Simulation summary

| Formula | System | Method | Hg–N(ligand ring) bond length (mean) [Å] | Average Hg–O(hydroxide) bond length [Å] | Hg–water bond distance (avg.) [Å] | Number of solute–H···OH₂ hydrogen bonds to the outer waters | Count of accepted hydrogen bonds from outer-sphere water |
|---|---|---|---|---|---|---|---|
| [Hg(CH3N5)(OH)(H2O)2]+ (solvent: water) | seesaw, singlet, ligand bound by 1 ring N, protonated at ring N; ligand, in any protonation state: 5-aminotetrazolate | B3LYP-D4/C-PCM with 12 explicit outer waters | 2.091 | 2.039 | 2.742 | 6 | 3 |